1. α-cristobalite SiO₂(101) surface with 4.9 single silanol groups/nm², reaction O-GeCl3* + H2O → O-GeCl2(OH)* + HCl (co-reactant's ligand exchange; following O-H* + GeCl4 → O-GeCl3* + HCl; the grafted Ge is bonded to one O of the surface), 1.63 nm² cell: transition-state theory on RPBE//r²SCAN+rVV10 (remark: r2SCAN+rVV10 missed its lab check on barriers) lg(k/s⁻¹) for passage over the barrier from the adsorbed state at 300 °C 1.6, lg(k/s⁻¹) for passage over the barrier from the adsorbed state at 400 °C 3.0
2. β-Si₃N₄(0001) with NH₂ and NH coverages of 6.0 and 6.0 nm⁻², etch step (*N)2(*NH)SiF + HF(g) → (*N)2SiF2···*NH2 (HF adding across the Si-N back bond (to *NH); biaxially strained by -4%), 1.38 nm² cell: transition-state theory on RPBE//r²SCAN+rVV10 (remark: r2SCAN+rVV10 missed its lab check on barriers; a lower path may exist) log10 of the rate constant in s⁻¹ for passage from the adsorbed state through the TS at 25 °C -21.6, log10 of the rate constant in s⁻¹ for passage from the adsorbed state through the TS at 250 °C -7.0, log10 of the rate constant in s⁻¹ for passage from the adsorbed state through the TS at 600 °C 0.8
3. H-saturated Si(100)-2×1 (two H per dimer, one on each Si), reaction Si-H* + Ti(OMe)4 → Si-Ti(OMe)3* + MeOH (ligand exchange on a hydrogen-ended surface), 1.18 nm² cell: transition-state theory on HSE06-D3(BJ)//r²SCAN+rVV10 (remark: not checked against measurements) lg(k/s⁻¹) for passage over the barrier from the adsorbed state at 100 °C -2.4, lg(k/s⁻¹) for passage over the barrier from the adsorbed state at 200 °C 0.7, lg(k/s⁻¹) for passage over the barrier from the adsorbed state at 300 °C 2.8, lg(k/s⁻¹) for passage over the barrier from the adsorbed state at 400 °C 4.3
4. Si0.5Ge0.5(100), with OH on each dimer's Si and H on its Ge, on alternate sides of the row, reaction O-H* + Si2Cl6 → O-Si(SiCl3)Cl2* + HCl (first ligand exchange; SiCl3 = trichlorosilyl), 1.22 nm² cell: transition-state theory on ωB97M-V//r²SCAN+rVV10 with a CCSD(T) cluster correction (remark: r2SCAN+rVV10 missed its lab check on barriers; one random arrangement of the alloy) common logarithm of the rate constant in s⁻¹ for the adsorbed reactant to cross the barrier at 300 °C 6.4, common logarithm of the rate constant in s⁻¹ for the adsorbed reactant to cross the barrier at 400 °C 7.2
5. F-covered W(110) (0.9 F atoms per nm² on the terrace), etch step *WOF + *F → WOF2(g) (the W is an adatom, and takes F from the terrace), 1.13 nm² cell: transition-state theory on RPBE//r²SCAN+rVV10 (remark: not checked against measurements; a higher saddle may lie on the way; the products lie above the transition state) log10(k/s⁻¹) for barrier crossing at 25 °C 6.5, log10(k/s⁻¹) for barrier crossing at 250 °C 9.2, log10(k/s⁻¹) for barrier crossing at 600 °C 10.6
6. bixbyite-structure In₂O₃(111) fluorinated to 3.4 F per nm², ligand transfer F* + HBr → Br* + HF, which hands Br to a top In atom (originally bonded to 3 O and 3 F), 1.78 nm² cell: transition-state theory on r²SCAN+rVV10 (remark: this method missed its lab check on barriers; a barrierless path may exist; the reagent may bind far more strongly at the surface's O) lg(k/s⁻¹) at 150 °C, reactant already adsorbed 6.9, lg(k/s⁻¹) at 250 °C, reactant already adsorbed 7.7, lg(k/s⁻¹) at 350 °C, reactant already adsorbed 8.3
7. bare AlN(10-10), reaction Ti(NMe2)4 → Ti(NMe2)3* + NMe2* (dissociative adsorption), 0.93 nm² cell: transition-state theory on r²SCAN+rVV10 (remark: this method missed its lab check on barriers; a lower path may exist; crowded by its periodic images) common logarithm of the rate constant in s⁻¹ for the adsorbed reactant to cross the barrier at 100 °C -1.5, common logarithm of the rate constant in s⁻¹ for the adsorbed reactant to cross the barrier at 200 °C 1.5, common logarithm of the rate constant in s⁻¹ for the adsorbed reactant to cross the barrier at 300 °C 3.4, common logarithm of the rate constant in s⁻¹ for the adsorbed reactant to cross the barrier at 400 °C 4.8
8. hydroxylated α-Al2O3(0001), with 15.3 bridging OH per nm², reaction O-H* + SiHMe3 → O-SiMe3* + H2 (first ligand exchange), 1.37 nm² cell: transition-state theory on HSE06-D3(BJ)//r²SCAN+rVV10 (remark: r2SCAN+rVV10 missed its lab check on barriers) lg(k/s⁻¹) for passage over the barrier from the adsorbed state at 100 °C -8.6, lg(k/s⁻¹) for passage over the barrier from the adsorbed state at 200 °C -4.0, lg(k/s⁻¹) for passage over the barrier from the adsorbed state at 300 °C -1.1, lg(k/s⁻¹) for passage over the barrier from the adsorbed state at 400 °C 1.0